Calculated properties

Formula  Symmetry  Case  Theory  Remark  Result
Sc$_3$Co$_2$Ge$_3$  Cmcm  under biaxial strain of -2% in the (001) plane  LAK  -  average DOS within approximately ±0.4 eV of the Fermi level 0.550 states/eV per atom
In$_2$PBr  -  2D sheet, under an in-plane biaxial strain of -1.2%  HSE06@PBE  -  calculated direct band gap 1.555 eV
TiAg  P4/nmm  using the TiCd cell parameters  PBEsol  doubtful  average Fermi velocity 2.255 10⁵ m/s
Na$_2$SiBrI$_5$  I4mm  -  MACE-MPA-0 (machine-learned potential)  -  enthalpy of formation -0.80 eV/atom
Ca$_3$Cu$_2$O$_4$Cl$_2$  I4/mmm  ε = +2.4% along [001], all other strain components zero  r2SCAN+D3(BJ)-ATM  -  average DOS within approximately ±0.4 eV of the Fermi level 0.137 states/eV per atom
Ba$_3$ZrSn$_2$O$_9$  P4/mmm  at a pressure of 2 GPa  PBEsol  -  (V − V$_0$)/V$_0$ -1.244 %
ordered Zr$_{0.5}$Ti$_{0.5}$Se$_2$  -  2D sheet  PBEsol  doubtful  average DOS within approximately ±0.2 eV of the Fermi level 0.175 states/eV per atom
Cu$_2$AlSb  Pmn2$_1$  -  MACE-MPA-0 (machine-learned potential)  -  enthalpy of formation -0.02 eV/atom